chalcopyrite CuAlS2 (I-42d)
functional: GGA-PBEsol
formation energy: -0.8 eV/atom

Co-Ag-Cu compound Co₃Ag₂Cu₂ (Cm), at 5 GPa
functional: GGA-PBEsol
volume: 12 Å³/atom

magnesium mercury zinc telluride MgHgZnTe₃ (Imm2)
functional: GGA-PBEsol
hole mass (harmonic mean over directions): 0.168 m_e

Fr2KI3 (P-3m1), P3m1 order with 17% unlike pairs
functional: PET-MAD-S 1.6+D3(BJ) (machine-learned potential)
energy relative to the P-3m1 order with 33% unlike pairs: -1.040 meV/atom

potassium neptunium telluride KNp₂Te₆ (Immm)
functional: r²SCAN
density of states within about 0.2 eV of the Fermi level: 0.524 states/eV per atom
spin polarisation near the Fermi level: 96.99 %
largest spin moment on one atom: 3.588 μB

boric oxide-I
functional: r2SCAN+rVV10
formation energy: -2.6 eV/atom
observed: formation enthalpy -1272.8 kJ/mol (α (hexagonal), single crystal)

Ta-Pd-Cu compound TaPd₂Cu (Fmmm)
functional: r²SCAN
formation energy: -0.3 eV/atom

Al3 As2 In4 P5 (R3m)
functional: HSE
formation energy: -0.5 eV/atom

Pu-Rh compound PuRh₃ (Pm3̄m), +2% biaxial strain in the (110) plane
functional: rVV10
computed band gap: 0.0 eV
observed: unstrained PuRh3 (AuCu3 type, Pm-3m): band gap 0 eV (metallic, no gap)

C₄H₅N₃O₂ (P1), at 3 GPa
functional: rVV10
remark: doubtful: it relaxed to a cell whose proportions differ from the given one's by over 8%; without LO-TO splitting
highest zone-center phonon frequency: 3170 cm-1

Cd1 Ge5 Se4 Te2 (Pmm2)
functional: DFT-LDA
remark: doubtful: it includes the strain energy of another functional's geometry
formation energy: 0.0 eV/atom

Co-Pt-Al compound CoPtAl₂ (P1)
functional: r²SCAN
density of states within about 0.4 eV of the Fermi level: 0.348 states/eV per atom
spin polarisation near the Fermi level: -28.03 %
largest spin moment on one atom: 1.260 μB